DFT results

When Mg0.5Zn0.5O (alloy) is measured, the band gap is 4.5 eV (film, metastable solid solution). According to B3LYP, ordered Mg0.5Zn0.5O (P4/mmm, No. 123) (+1.5% uniaxial strain along [110]) has a calculated band gap of 3.75 eV.
At the LMBJ level, KLi2O4V (I-42m, No. 121) shows a calculated direct band gap of 4.958 eV.
At the r2SCAN level, Mg2S5SeSn4 (Pmm2, No. 25) shows a formation energy per atom of -0.76 eV atom⁻¹.
At the r2SCAN level, CoSe (P63/mmc, No. 194) shows a compression modulus of 141 GPa.
At the r2SCAN level, As3Y2Zr (I4/mmm, No. 139) shows a frequency of the lowest Γ-point optical mode (negative values denote imaginary frequencies) of 85.02 cm⁻¹.
According to HSE06, AlHg2In3Y6 (I4mm, No. 107) has a near-Fermi-level density of states (DOS, window half-width ≈ 0.4 eV) of 0.485 states/eV per atom.
According to PBEsol, BaO3Si (R-3m, No. 166) (+1.2% biaxial strain in the (11-20) plane) (remark: without LO-TO splitting) has an ω_max(Γ) of 774 cm⁻¹.
According to PBEsol, Cu3Hf2Rh (P4mm, No. 99) (at 4 GPa) has an atomic volume of 14.6 Å³/atom.
At the rMS-RPBEl level, GeSeTh (I4/mmm, No. 139) shows a near-Fermi-level density of states (DOS, window half-width ≈ 0.4 eV) of 0.215 states/eV per atom.
According to SevenNet-l3i5 (machine-learned potential), La2OSn2Y2 (I4/mmm, No. 139) has an isotropic shear modulus μ (Hill approximation) of 21.39 GPa, an E_VRH of 58.47 GPa, an elastic stiffness coefficient c11 of 116.8 GPa, an elastic stiffness coefficient c12 of 63.86 GPa, an elastic stiffness coefficient c13 of 53.55 GPa and an elastic stiffness coefficient c33 of 91.31 GPa.
At the PET-OMat-S (machine-learned potential) level, Ca2LuS3 (P-3m1) shows a frequency of the lowest Γ-point optical mode (negative values denote imaginary frequencies) of 99.31 cm⁻¹.
According to rVV10, ordered As2Se0.5S0.5 (P-1, No. 2) (remark: without LO-TO splitting) has an ω_max(Γ) of 342 cm⁻¹.
At the LDA level, BiIO6Rb2 (Fm-3m, No. 225) (remark: doubtful) shows a directionally averaged hole effective mass (harmonic mean) of 1.081 m₀.
At the SOGGA11 level, Cs2CuAuBr6 (I4/mmm) shows a calculated direct band gap of 0.462 eV.
According to LDA, ScCu2Ga3 (P6/mmm) (remark: doubtful: it includes the strain energy of another functional's geometry) has a formation energy per atom of -0.30 eV atom⁻¹.
According to PET-OMat-S (machine-learned potential), Co2HfSi2 (I4/mmm, No. 139) (+1% biaxial strain in the (110) plane) has an atomic volume of 13.5 Å³/atom.
According to HSE06, HgF (I4/mmm) has a calculated direct band gap of 3.635 eV.
At the r2SCAN level, C40 Si2W (-0.8% uniaxial strain along [11-20]) shows a strain-induced change in total energy of 1.128 meV atom⁻¹ and a uniaxial stress (+ tensile, − compressive) of -3.410 GPa.
According to r²SCAN-L, HgPb2Se6Sn3 (C2/m, No. 12) has a calculated direct band gap of 0.537 eV.
At the B3PW91 level, Gd3KNa2S6 (C2/m) shows a net magnetic moment μ of 1.75 μB/atom.
At the HSE06 level, Ba2Zn3 (R-3m, No. 166) shows an atomic volume of 34.7 Å³/atom.
According to LDA, Ba2S2Se2Ta (I4/mmm, No. 139) has a near-Fermi-level density of states (DOS, window half-width ≈ 0.2 eV) of 0.456 states/eV per atom.
At the MACE-MPA-0 (machine-learned potential) level, Lu2ZrInO (P4/mmm) (remark: without LO-TO splitting) shows an ω_max(Γ) of 301 cm⁻¹.
According to PET-OMat-S (machine-learned potential), ordered Ge0.2Si0.8C (Cm, No. 8) has a frequency of the lowest Γ-point optical mode (negative values denote imaginary frequencies) of 162.6 cm⁻¹.